At the harmonic transition-state theory on rev-vdW-DF2 level, the reaction SiH3Cl* → SiH2Cl* + H* on Co/Si-terminated CoSi(100) precovered with 1.9 (Cp) per nm² (1.56 nm² cell) (remark: this method missed its lab check on clean surfaces' barriers) shows a log10(k_rev/s⁻¹) at 300 °C, per site at unit coverages of 7.9 and a log10 of the reactive uptake coefficient at 300 °C, excluding site blocking by the layer of 0.0.